La$_{4}$PtSeS$_{2}$ (P2/m), $\mathrm{I_{Se}}$, substitution level 1/4; r2SCAN+SOC (remark: doubtful: it includes the strain energy of another functional's geometry); substitution energy: 2.02 eV